Calculated properties

| formula | symmetry | method | electrical resistivity at 300 K [μΩ·cm] |
|---|---|---|---|
| rhombohedral Ta2NbMo3 | R-3m, #166 | r2SCAN | 29.3 |
| hexagonal Ti6BSi2 | P-62m, #189 | r2SCAN | 27.3 |